DFT results

La₃O₄Br (P4/mmm, no. 123), cell parameters taken from Ac₃O₄Br by DFT (PBEsol) -> lowest zone-center optical phonon frequency (negative if imaginary) -38.76 cm-1, average electronic part of the relative permittivity 4.262, static refractive index n(0) averaged over directions 2.064, birefringence Δn (n_e − n_o) -0.191
Li-Zr-Ir-Pb compound LiZrIrPb (F-43m, no. 216) by PET-MAD-S 1.6 (machine-learned potential) -> mean atomic volume 17.6 A^3/atom
β-zirconium molybdate, uniaxial strain ∥ [001]: -2.25%, transverse dimensions constant by r2SCAN meta-GGA -> strain energy per atom 4.175 meV per atom, uniaxial stress σ (positive in tension) -4.641 GPa
Ag-Sn compound Ag₅Sn (R32, no. 155) by MACE-MPA-0 (machine-learned potential) -> mean atomic volume 19.0 A^3/atom
Nb-W compound Nb₄W₅ (P-3m1, no. 164) by r2SCAN meta-GGA (remark: doubtful) -> density of electronic states g(E) within roughly 0.2 eV on either side of the Fermi level 0.544 states/eV per atom
Cu-Sn compound Cu₄Sn (I4/m, no. 87) by mBEEF -> mean atomic volume 13.4 A^3/atom
PtCu2Al (P4/mmm) by r2SCAN meta-GGA -> calculated density 11.15 g/cm³, avg. NN distance r_NN 2.596 angstrom, unit-cell edge length a 3.671 angstrom, length of lattice vector c 3.860 angstrom, mean Pt-site bond distance (CN = 12) 2.641 angstrom
Cd₃S₂Te (I-4m2, no. 119) by SevenNet-l3i5+D3(BJ) (machine-learned potential) -> mean atomic volume 28.1 A^3/atom
CuInTe₂ (copper indium telluride) (I-42d, no. 122) by HSE06 hybrid DFT -> calculated band-gap energy 0.98 eV [experiment: band gap 0.95 eV (chalcopyrite, 298 K)]
TiNbSi4 (P-1) by LAK (remark: doubtful: it includes the strain energy of another functional's geometry) -> excess enthalpy over a mechanical mixture of Cmcm NbSi₂ and Cmcm TiSi₂ 9.037 meV per atom
MgBeZn4S6 (P3m1) by PET-OMat-S (machine-learned potential) (remark: without LO-TO splitting) -> highest Γ-point phonon frequency 586 cm-1
Mn₂GeS₄ (I-42m, no. 121) by PET-OMat-S (machine-learned potential) (remark: doubtful: it relaxed to a cell whose proportions differ from the given one's by over 8%) -> ΔE_f -0.49 eV atom⁻¹